DFT results

1. gaseous ZrF: ωB97M-V//PBE0-D3(BJ) (remark: a ground state's spin is unsure) energy of the quartet relative to the doublet 15.0 kJ/mol